DFT results

Formula & System & Functional & Remark & C_Q(¹⁷O) [MHz] \\
\hline
reduced-density amorphous InGaZnO4 (ρ = 5.24 g cm⁻³) & O atom (bonded to 2 Ga and 1 Zn; 3.57 Å from the defect) at interstitial H (charge +1; as a hydroxyl; nearest metals Zn at 2.4 Å, Zn at 2.4 Å, In at 2.7 Å, In at 2.7 Å and In at 2.7 Å) & HSE06 on r2SCAN geometries & such values missed their lab check; a learned potential made the glass & 4.83 \\